product complex for the gas-phase ligand-exchange reaction MoOCl4 + Al(C2H5)3 → MoO(C2H5)Cl3 + Al(C2H5)2Cl, singlet state / PBE0-D3(BJ)//ωB97X-D3(BJ) (remark: not checked against measurements) / ΔH_298 with respect to the isolated reactants: -185.6 kJ/mol
entrance-channel complex of the gas-phase MoCl5 + SiH(NH2)3 → MoHCl4 + SiCl(NH2)3 reaction, doublet; second reactant: a molecular model of a hydride on nitride; surface modeled: silicon nitride / PBE0-D3(BJ)//ωB97X-D3(BJ) (remark: not checked against measurements) / ΔH_298 with respect to the isolated reactants: -105.5 kJ/mol
intermediate complex in the gas-phase addition reaction of MoOCl4 with BH3 giving MoH(BH2O)Cl4, spin multiplicity 1, containing both the breaking and the forming bonds / PBE0-D3(BJ)//ωB97X-D3(BJ) (remark: not checked against measurements) / ΔH_298 with respect to the isolated reactants: -51.6 kJ/mol
an intermediate of the gas-phase ligand exchange IrCl(CO)3 + AlH(CH3)2 → IrH(CO)3 + Al(CH3)2Cl, singlet, with both the old and the new bonds, off the path / PW6B95-D3(BJ)//ωB97X-D3(BJ) (remark: not checked against measurements) / ΔH_298 with respect to the isolated reactants: -166.1 kJ/mol
entrance-channel complex of the gas-phase MoO2Br2 + Si(CH3)(OSiH3)3 → MoO2(CH3)Br + SiBr(OSiH3)3 reaction, singlet; second reactant: a molecular model of a methyl; surface modeled: a low-k organosilicate / PBE0-D3(BJ)//ωB97X-D3(BJ) (remark: not checked against measurements) / ΔH_298 with respect to the isolated reactants: -31.7 kJ/mol
reactant-side complex in the gas-phase protolytic ligand exchange TiCl4 + HN(CH3)2 → Ti(N(CH3)2)Cl3 + HCl, singlet state / ωB97M-V//ωB97X-D3(BJ) (remark: not checked against measurements) / ΔH_298 with respect to the isolated reactants: -81.3 kJ/mol
entrance-channel complex of the gas-phase MoCl5 + Si(NH2)4 → Mo(NH2)Cl4 + SiCl(NH2)3 reaction, doublet; second reactant: a molecular model of an amino group; surface modeled: silicon nitride / r2SCAN-D4//ωB97X-D3(BJ) (remark: not checked against measurements) / ΔH_298 with respect to the isolated reactants: -109.0 kJ/mol
pre-reaction complex of the gas-phase protolysis IrCl3 + CH3OH → Ir(CH3O)Cl2 + HCl, S = 1 / r2SCAN-D4//ωB97X-D3(BJ) (remark: not checked against measurements; strong spin-orbit coupling is left out) / ΔH_298 with respect to the isolated reactants: -116.8 kJ/mol
the reactant complex of the gas-phase oxidative addition Mo(CO)5 + Si2H6 → Mo(SiH3)2(CO)5, singlet / PW6B95-D3(BJ)//ωB97X-D3(BJ) (remark: not checked against measurements) / ΔH_298 with respect to the isolated reactants: -82.4 kJ/mol
intermediate of the gas-phase ligand exchange TiCpCl3 + Al(CH3)3 → Ti(CH3)CpCl2 + Al(CH3)2Cl, spin multiplicity 1, containing both the breaking and the forming bonds / ωB97M-V//ωB97X-D3(BJ) (remark: not checked against measurements) / ΔH_298 with respect to the isolated reactants: -4.1 kJ/mol
the reactant complex of the gas-phase abstraction Al(CH3)2Cl + Cl → Al(CH2)(CH3)Cl + HCl, doublet / PBE0-D3(BJ)//ωB97X-D3(BJ) (remark: not checked against measurements) / ΔH_298 with respect to the isolated reactants: -192.6 kJ/mol
product complex of the gas-phase reaction Hf(CH3CH(CH3)O)4 + SiH3OH → Hf(CH3CH(CH3)O)3(OSiH3) + CH3CH(CH3)OH, singlet; second reactant: a molecular model of a lone silanol, in its smallest model; surface modeled: silica / ωB97M-V//ωB97X-D3(BJ) (remark: not checked against measurements) / ΔH_298 with respect to the isolated reactants: -89.5 kJ/mol